Calculated properties

- C2H2BrN3 (Pbca): DFT-HSE06 calculated direct gap E_g^dir 5.90 eV, calculated band gap including spin-orbit coupling 5.89 eV
- Li2TeCl6 (P-31m): r2SCAN+rVV10 volume per atom 23 A^3/atom
- europium holmium sulfide (EuHo2S4) (Pnma): DFT-r2SCAN Bader partial charge averaged over Eu sites 1.54 e, Bader partial charge averaged over Ho sites 1.96 e, Bader partial charge averaged over S sites -1.37 e
- B19 MgCd: DFT-r2SCAN Cd 4d PDOS per atom integrated over occupied states 10, centroid of the occupied Cd 4d PDOS (E_F = 0) -9.43 eV
- K4I3Cl (Cmmm): r2SCAN+rVV10 electron density-of-states effective mass 0.37 m_e, effective conduction band density of states (300 K) 5.7e+18 cm^-3, energy of the next conduction band above the lowest one 0.75 eV, hole mass 2.6 m_e, DOS effective mass m*_DOS (holes) 3.5 m_e, effective DOS N_v (T = 300 K) 1.7e+20 cm^-3
- C2H7N4SBr (P-1): r2SCAN+rVV10 Bader partial charge averaged over C sites 1.33 e, Bader partial charge averaged over H sites 0.48 e, Bader partial charge averaged over N sites -1.31 e, Bader partial charge averaged over S sites -0.04 e, Bader partial charge averaged over Br sites -0.75 e
- Ag6S2F (C2/m): DFT-r2SCAN ħω_p 2.20 eV, square root of the mean-square Fermi velocity 5.12 ×10⁵ m/s, ρλ 56.3 ×10⁻¹⁶ Ω m², smallest principal plasma frequency 0.95 eV, ħω_p (max) 2.95 eV, ρλ along the most favorable axis 31.1 ×10⁻¹⁶ Ω m²
- lanthanum copper cobalt oxide (La2CuCoO6) (R-3): r2SCAN+U electron density-of-states effective mass 2.9 m_e, effective conduction band density of states (300 K) 1.3e+20 cm^-3, E(next same-spin CB) − E(lowest CB) 1.13 eV, absolute energy difference between the majority- and minority-spin conduction band edges 0.51 eV, hole mass 0.67 m_e, DOS effective mass m*_DOS (holes) 1.8 m_e
- LaMg3Ni2 (C2/m): DFT-r2SCAN EFG tensor eigenvalue V_zz for La -3.46 ×10²¹ V/m², electric field gradient asymmetry η at the lanthanum nucleus 0.56, La NQCC (absolute value) 17.2 MHz, position of the highest-frequency peak in the lanthanum NQR spectrum 3.57 MHz
- La6Sb2AsTe3 (C2/m): r2SCAN+rVV10 Bader partial charge averaged over La sites 1.56 e, Bader partial charge averaged over Sb sites -1.70 e, Bader partial charge averaged over As sites -1.84 e, Bader partial charge averaged over Te sites -1.38 e
- C12H14Cl4CuF2N2 (P2_1/c): r2SCAN+rVV10 enthalpy of formation -0.4 eV atom⁻¹
- scandium hafnium arsenide (Sc3Hf5As8) (R-3m): DFT-r2SCAN centroid of the occupied As 4p PDOS (E_F = 0) -4.01 eV